aqueous equilibrium [MnCl3(H2O)2]⁻ ⇌ [MnCl3(OH)]²⁻ + H2O + H⁺
functional: r2SCAN-D4/SMD//B3LYP-D4 with 12 explicit outer waters
remark: the same calculation in ωB97M-V/SMD missed its lab check; the method's mean absolute error on like measurements is 2.6 log units
pKa at 25 °C: 8.6

Rh [Fm-3m], Ag migration by the vacancy mechanism, on Rh's site, paired with a vacancy of Rh
functional: RPBE on r2SCAN geometries
remark: the same calculation in r2SCAN missed its lab check on differences between solutes
activation energy of diffusion with equilibrium vacancies: 3.25 eV
activation energy of diffusion at a fixed vacancy concentration: 1.50 eV